1. CsTlIn2Br4 in P2/m: PET-OMat-S (machine-learned potential) mean atomic volume 41.1 Å³/atom
2. Sc₂S in P6₃mc, #186: DFT (r2SCAN) (remark: without LO-TO splitting) maximum zone-center phonon frequency (no LO-TO splitting) 337 1/cm
3. K₂ZnGeO₄ in I4̄, #82: r2SCAN+D3(BJ) mean atomic volume 14.9 Å³/atom
4. AlAsSiSe in P3m1: TASK hole effective mass (harmonic mean over directions) 0.540 mₑ
5. BaSnF₆ (barium hexafluorostannate) in Fm3̄m, #225, -0.8% (001) biaxial strain: DFT (PBEsol) mean atomic volume 23.0 Å³/atom
6. Ge₂PtS₂Te in P3m1, #156: DFT (PBEsol) density of states within about 0.2 eV of the Fermi energy 0.614 states/eV per atom, polycrystalline shear modulus in the Voigt-Reuss-Hill approximation 23.04 GPa, aggregate Young's modulus Y (VRH) 62.81 GPa, stiffness matrix element C11 118.2 GPa, stiffness matrix element C12 71.51 GPa, stiffness matrix element C13 64.56 GPa
7. In4GaAs3Sb2 in R3m, at 3 GPa: DFT (PBEsol) (remark: without LO-TO splitting) maximum zone-center phonon frequency (no LO-TO splitting) 230 1/cm
8. MgSe (magnesium selenide) in P4₂/mnm, #136: HISS theoretical bandgap energy 4.06 eV; vs lab value: MgSe (zincblende, F-43m): band gap 4.0 eV
9. Ru₇Al₂ in P3̄m1, #164, using the Fe₇Al₂ cell parameters: DFT (PBEsol) lowest optical-branch frequency at the BZ center (negative for an imaginary mode) 98.73 1/cm
10. CaCu₂Al₃ in P6/mmm, #191: DFT (PBEsol) density of states within about 0.2 eV of the Fermi energy 0.272 states/eV per atom, polycrystalline shear modulus in the Voigt-Reuss-Hill approximation 64.10 GPa, aggregate Young's modulus Y (VRH) 154.8 GPa, stiffness matrix element C11 157.9 GPa, stiffness matrix element C12 43.86 GPa, stiffness matrix element C13 48.50 GPa
11. ZrSiC2 in P63mc: DFT-LDA hole effective mass (harmonic mean over directions) 0.184 mₑ
12. BeTe (beryllium telluride) in F4̄3m, #216, [110], [001] shear strain component = +6.75%: r2SCAN+D3(BJ)-ATM direction-averaged optical dielectric constant 6.917, static refractive index n(0) averaged over directions 2.630; vs lab value: unstrained BeTe (F-43m): refractive index 2.65 (at 589 nm); unstrained BeTe (zinc blende, F-43m): electronic permittivity 7 (298 K, infrared reflection)
13. TiNbSe₄ in P2/m, #10, -2% (001) biaxial strain: GFN1-xTB (tight binding) (remark: doubtful: the cell isn't fully relaxed) mean atomic volume 17.1 Å³/atom
14. CaCrMnP₂ in I4̄m2, #119: PBEsol+DMFT maximum PM-phase persistent d-shell moment 1.553 Bohr magnetons, maximum instantaneous local moment of a d shell 2.369 Bohr magnetons, mass enhancement m*/m 3.044
15. Y₂SnGe in Pm, #6: hybrid DFT (HSE06) mean atomic volume 25.0 Å³/atom
16. YPdAlSi₂ in I4̄m2, #119: DFT-LDA heat of formation -0.80 eV atom⁻¹
17. Pb₂SeTe in R3m, #160: DFT-LDA mean atomic volume 38.3 Å³/atom
18. Mg₅S₄Se in R3m, #160: DFT (r2SCAN) (remark: without LO-TO splitting) maximum zone-center phonon frequency (no LO-TO splitting) 410 1/cm
19. TiVSi₂ in P2/m, #10: DFT (PBEsol) transverse elastic wave velocity in the polycrystal 3.342 km/s, ΘD (elastic) 471.3 K
20. VPd₃ in Pm3̄m, #221, +0.8% (111) biaxial strain: hybrid DFT (HSE06) (remark: not the ground state; without LO-TO splitting) maximum zone-center phonon frequency (no LO-TO splitting) 196 1/cm
21. MgTaRh₂ in Fm3̄m, #225: DFT (PBEsol) lowest optical-branch frequency at the BZ center (negative for an imaginary mode) 156.5 1/cm
22. Zn₂Mg₂SeTe₃ in R3m, #160, uniaxial strain ∥ [112̄0]: -2%: hybrid DFT (HSE06) mean atomic volume 29.3 Å³/atom
23. La6AsP2Sb3 in C2/m: PET-MAD-S 1.6 (machine-learned potential) transverse elastic wave velocity in the polycrystal 2.517 km/s, ΘD (elastic) 262.9 K
24. Ta₅Mo in P2/m, #10: DFT-LDA density of states within about 0.4 eV of the Fermi energy 1.128 states/eV per atom